Computed values

Q: What does WC give for trigonal Ca2ZnS3 [P-3m1]?
A: The lowest q = 0 optical phonon frequency ν_opt (minus sign if imaginary) is 86.81 1/cm.

Task: estimate the MACE-MPA-0 (machine-learned potential) result for tetragonal Fe5RhPd2 [I4/mmm].
Answer: lowest q = 0 optical phonon frequency ν_opt (minus sign if imaginary) 50.83 1/cm

Task: estimate the PET-OMAD-S (machine-learned potential) result for monoclinic Cu2HfS2Se [C2/m].
Answer: lowest q = 0 optical phonon frequency ν_opt (minus sign if imaginary) 48.23 1/cm

Task: estimate the r2SCAN+D3(BJ) result for triclinic C7H10O5 [P1] (at 3 GPa).
Answer: lowest q = 0 optical phonon frequency ν_opt (minus sign if imaginary) 99.06 1/cm